Q: What does r²SCAN give for TaVSb4 in Cm, #8?
A: The modulus of the vanadium nuclear quadrupole coupling e²Qq/h is 4.78 MHz and the highest pure quadrupole resonance frequency of vanadium is 1.01 MHz.

Task: estimate the r²SCAN result for Ti2CrIr2PdAl2 in P-4m2.
Answer: heat of formation -0.83 eV atom⁻¹

Task: estimate the r²SCAN result for WRh5Zn4 in P4/mmm, #123.
Answer: real part of the dielectric constant at a wavelength of 633 nm -4.2 and Im(ε) at 633 nm 18

Task: estimate the r²SCAN+U result for BaMn2O4 in P21/m, #11.
Answer: shortest Mn–O bond length 1.90 angstrom and shortest Ba–O bond length 2.56 angstrom

Task: estimate the r²SCAN result for TbCuB5O10 in Ibam, #72 (remark: 4f levels left out; 4f moments left out).
Answer: linear pressure coefficient of E_g -9.1 meV/GPa, calculated V(dE_g/dV) 1.00 eV, calculated volume deformation potential of the minimum direct band gap 1.01 eV, logarithmic volume derivative of the magnetic moment 0.07 and bulk modulus B 110 GPa

Q: What does r²SCAN shifted to the HSE06 gap give for K3ErSb2O6 in P-3m1, #164 (remark: 4f levels left out)?
A: The direct absorption onset at α = 1 μm⁻¹ is 4.28 eV, the calculated onset–gap separation (E_onset − E_gap) is 0.49 eV, the direct absorption onset at α = 10 μm⁻¹ is 4.41 eV, the direct contribution to the absorption coefficient at 589 nm is 0.00 per μm and the ideal PCE at 0.5 μm absorber thickness (direct transitions only) is 0.0 %.

Q: What does r²SCAN give for Sc6Pt5In in Cmmm?
A: The DOS at the Fermi level is 0.56 per eV per atom.

Q: What does r²SCAN give for α-Na3PO4 in P-421c?
A: The ⟨q_Bader⟩(Na) is 0.88 e, the ⟨q_Bader⟩(P) is 3.84 e and the ⟨q_Bader⟩(O) is -1.62 e.

Task: estimate the r²SCAN+U result for GaUCl5 in C2/c, #15.
Answer: saturation magnetisation μ_0M_s 0.099 T

Task: estimate the r²SCAN result for HfTa3C4 in Pm-3m.
Answer: reflection dip wavelength λ_dip 450 nm and reflectivity at the dip wavelength 26 %

Q: What does r²SCAN give for Ir2ZnB2 in I4/mmm?
A: The ρλ along the worst axis is 127 ×10⁻¹⁶ Ω m².

Task: estimate the r²SCAN result for the 119Sn Mössbauer spectrum of Zr6SnSb2 in P-62m, #189.
Answer: Sn isomer shift δ (vs. CaSnO3 or SnO2) 1.73 mm/s, ΔE_Q(Sn) 0.85 mm/s, electric field gradient V_zz at Sn -10.3 ×10²¹ V/m² and EFG asymmetry parameter η at the Sn site 0.00

Task: estimate the r²SCAN+rVV10 result for Y4Sb3 in I-43d, #220.
Answer: saturation magnetisation μ_0M_s 0.16 T and spin polarization of the density of states at the Fermi level -27 %

Task: estimate the r²SCAN result for Cr2CAs in P63/mmc.
Answer: electric field gradient V_zz at As -11.9 ×10²¹ V/m², EFG asymmetry parameter η at the As site 0.00, modulus of the arsenic nuclear quadrupole coupling e²Qq/h 89.7 MHz and highest pure quadrupole resonance frequency of arsenic 44.8 MHz

Task: estimate the r²SCAN+rVV10 result for Tl2HfBr4F2 in C2/m, #12.
Answer: ΔE_hull 76 meV atom⁻¹, cohesive energy (E_coh) 4.08 eV atom⁻¹, crystal density 6.57 g/cm^3 and heat of formation with spin-orbit effects included -1.917 eV atom⁻¹

Task: estimate the r²SCAN+U result for huntite-type YFe3(BO3)4 in R32, #155.
Answer: linear pressure coefficient of E_g 15.2 meV/GPa, calculated V(dE_g/dV) -2.65 eV, calculated volume deformation potential of the minimum direct band gap -2.68 eV, logarithmic volume derivative of the magnetic moment 0.04 and bulk modulus B 174 GPa

Q: What does r²SCAN give for Sr2NiIr3Ge4 in P-4m2?
A: The number of electrons in occupied 3d states per Ni atom is 8.9, the band center ε_3d − E_F of occupied Ni states is -2.06 eV, the number of electrons in occupied 5d states per Ir atom is 8.2, the band center ε_5d − E_F of occupied Ir states is -2.95 eV, the number of electrons in occupied 4s states per Ge atom is 1.5 and the band center ε_4s − E_F of occupied Ge states is -9.27 eV.

Q: What does r²SCAN give for Sr2Pd5In3 in Ibam?
A: The ⟨q_Bader⟩(Sr) is 1.43 e, the ⟨q_Bader⟩(Pd) is -0.76 e and the ⟨q_Bader⟩(In) is 0.30 e.

Q: What does r²SCAN give for CoIr2Pt in P4mm, #99?
A: The shortest Co–Ir bond length is 2.62 angstrom, the shortest Co–Pt bond length is 2.65 angstrom and the Ir–Ir nearest-neighbor distance is 2.68 angstrom.

Q: What does HSE give for LiAuS in Fddd, #70?
A: The calculated minimum direct band gap is 2.22 eV, the calculated E_g^SOC is 1.90 eV and the calculated min. direct gap (incl. SOC) is 1.90 eV.

Q: What does r²SCAN+U+rVV10 give for KTiSnCl6 in C2/c, #15?
A: The shortest Ti–Cl bond length is 2.42 angstrom, the shortest Sn–Cl bond length is 2.76 angstrom and the shortest K–Cl bond length is 3.07 angstrom.

Task: estimate the r²SCAN result for Nb5Se2S2 in C2/m, #12.
Answer: absorptive part of the interband relative permittivity at 3 eV 14 and absorptive part of the interband relative permittivity at 5 eV 8.0

Q: What does r²SCAN give for LiAl(SeO4)2 in C2/m, #12?
A: The heat of formation is -1.45 eV atom⁻¹.

Q: What does r²SCAN give for CaIr2As2 in P4/nmm?
A: The ρλ along the worst axis is 61.0 ×10⁻¹⁶ Ω m².